First-principles data

orthorhombic TaWMo<sub>4</sub>RuIr [Pmm2] | r2SCAN meta-GGA | transverse acoustic velocity v<sub>T</sub> in polycrystalline form 2.950 km s⁻¹ | θ<sub>D</sub> from the mean sound velocity 393.5 K
monoclinic Mg<sub>2</sub>MnCdS<sub>2</sub>Te<sub>2</sub> [Cm] | SevenNet-0 (machine-learned potential) | transverse acoustic velocity v<sub>T</sub> in polycrystalline form 1.752 km s⁻¹ | θ<sub>D</sub> from the mean sound velocity 192.7 K
orthorhombic ordered Zn<sub>0.375</sub>Cd<sub>0.625</sub>Se<sub>0.125</sub>Te<sub>0.875</sub> [Pmm2] | Stillinger-Weber (force field) | transverse acoustic velocity v<sub>T</sub> in polycrystalline form 1.929 km s⁻¹ | θ<sub>D</sub> from the mean sound velocity 204.4 K
triclinic Al<sub>3</sub>Sc<sub>6</sub>In<sub>2</sub>GaN<sub>12</sub> [P-1] | PET-OMat-S (machine-learned potential) | transverse acoustic velocity v<sub>T</sub> in polycrystalline form 4.686 km s⁻¹ | θ<sub>D</sub> from the mean sound velocity 699.4 K
Mg2InRu3Co6C3 [C2/m] | PET-OMat-S (machine-learned potential) | transverse acoustic velocity v<sub>T</sub> in polycrystalline form 3.755 km s⁻¹ | θ<sub>D</sub> from the mean sound velocity 544.7 K
monoclinic Y<sub>4</sub>Lu<sub>4</sub>C<sub>3</sub>N [C2/m] | PET-MAD-S 1.6 (machine-learned potential) | transverse acoustic velocity v<sub>T</sub> in polycrystalline form 2.177 km s⁻¹ | θ<sub>D</sub> from the mean sound velocity 258.2 K
monoclinic Fe<sub>2</sub>BiSb<sub>3</sub>F<sub>16</sub> [Cm] | PET-OMat-S (machine-learned potential) | transverse acoustic velocity v<sub>T</sub> in polycrystalline form 1.828 km s⁻¹ | θ<sub>D</sub> from the mean sound velocity 242.8 K
tetragonal ordered LiMg<sub>0.25</sub>Zn<sub>0.25</sub>Cd<sub>0.5</sub>As [I-42m] | PET-MAD-S 1.6 (machine-learned potential) | transverse acoustic velocity v<sub>T</sub> in polycrystalline form 2.870 km s⁻¹ | θ<sub>D</sub> from the mean sound velocity 351.4 K
orthorhombic La<sub>4</sub>SbSe<sub>2</sub>S [Fmmm] | PET-MAD-S 1.6 (machine-learned potential) | transverse acoustic velocity v<sub>T</sub> in polycrystalline form 2.313 km s⁻¹ | θ<sub>D</sub> from the mean sound velocity 249.1 K
Ba2Sr4N3H3 [C2/m] | PET-OMAD-S (machine-learned potential) | transverse acoustic velocity v<sub>T</sub> in polycrystalline form 2.022 km s⁻¹ | θ<sub>D</sub> from the mean sound velocity 245.7 K
orthorhombic Pd<sub>10</sub>Au<sub>2</sub>InBi<sub>3</sub> [Pmmm] | PET-OMAD-S (machine-learned potential) | transverse acoustic velocity v<sub>T</sub> in polycrystalline form 1.641 km s⁻¹ | θ<sub>D</sub> from the mean sound velocity 214.8 K
monoclinic Cd<sub>4</sub>ZnHgSe<sub>5</sub>Te [Cm] | Stillinger-Weber (force field) | transverse acoustic velocity v<sub>T</sub> in polycrystalline form 2.112 km s⁻¹ | θ<sub>D</sub> from the mean sound velocity 231.3 K
monoclinic Ag<sub>2</sub>Al<sub>2</sub>SO<sub>3</sub> [C2] | r2SCAN meta-GGA | transverse acoustic velocity v<sub>T</sub> in polycrystalline form 2.360 km s⁻¹ | θ<sub>D</sub> from the mean sound velocity 324.2 K
triclinic CuAg<sub>3</sub>Cd<sub>2</sub>Ge<sub>2</sub>S<sub>2</sub>Te<sub>6</sub> [P1] | MACE-MPA-0 (machine-learned potential) | transverse acoustic velocity v<sub>T</sub> in polycrystalline form 1.479 km s⁻¹ | θ<sub>D</sub> from the mean sound velocity 159.8 K
CsRbMgI4 [I4mm, No. 107] | PET-OMAD-S (machine-learned potential) | transverse acoustic velocity v<sub>T</sub> in polycrystalline form 0.995 km s⁻¹ | θ<sub>D</sub> from the mean sound velocity 94.76 K
monoclinic ordered Mg<sub>0.25</sub>Hg<sub>0.25</sub>Zn<sub>0.5</sub>Te<sub>0.5</sub>Se<sub>0.5</sub> [C2] | PET-OMat-S+D3(BJ) (machine-learned potential) | transverse acoustic velocity v<sub>T</sub> in polycrystalline form 1.767 km s⁻¹ | θ<sub>D</sub> from the mean sound velocity 194.7 K
monoclinic ordered In<sub>0.5</sub>Ga<sub>0.5</sub>AlO<sub>3</sub> [C2/c] | GGA-PBEsol | transverse acoustic velocity v<sub>T</sub> in polycrystalline form 3.575 km s⁻¹ | θ<sub>D</sub> from the mean sound velocity 523.0 K
cubic Pd<sub>3</sub>PtSn<sub>8</sub> [Pm-3m] | PET-MAD-S 1.6 (machine-learned potential) | transverse acoustic velocity v<sub>T</sub> in polycrystalline form 1.540 km s⁻¹ | θ<sub>D</sub> from the mean sound velocity 182.2 K
tetragonal ordered Ta<sub>0.75</sub>Nb<sub>0.25</sub>W [I4mm] | PET-OMat-S (machine-learned potential) | transverse acoustic velocity v<sub>T</sub> in polycrystalline form 2.104 km s⁻¹ | θ<sub>D</sub> from the mean sound velocity 273.5 K
orthorhombic Y<sub>7</sub>Ni<sub>2</sub>TeSe [Imm2] | PET-OMat-S (machine-learned potential) | transverse acoustic velocity v<sub>T</sub> in polycrystalline form 2.377 km s⁻¹ | θ<sub>D</sub> from the mean sound velocity 267.8 K
orthorhombic AgAuCu<sub>4</sub>Ga<sub>2</sub>Te<sub>8</sub> [Imm2] | MACE-MPA-0 (machine-learned potential) | transverse acoustic velocity v<sub>T</sub> in polycrystalline form 1.533 km s⁻¹ | θ<sub>D</sub> from the mean sound velocity 167.8 K
Sc4SnSe2S [Imma] | PET-MAD-S 1.6 (machine-learned potential) | transverse acoustic velocity v<sub>T</sub> in polycrystalline form 2.869 km s⁻¹ | θ<sub>D</sub> from the mean sound velocity 343.4 K
monoclinic ordered Ge<sub>0.5</sub>Sn<sub>0.5</sub>Se<sub>0.125</sub>S<sub>0.375</sub>Te<sub>0.5</sub> [Pm] | PET-OMAD-S (machine-learned potential) | transverse acoustic velocity v<sub>T</sub> in polycrystalline form 1.865 km s⁻¹ | θ<sub>D</sub> from the mean sound velocity 210.7 K
Zn3CdHg2S6 [P1] | PET-OMat-S (machine-learned potential) | transverse acoustic velocity v<sub>T</sub> in polycrystalline form 2.057 km s⁻¹ | θ<sub>D</sub> from the mean sound velocity 240.7 K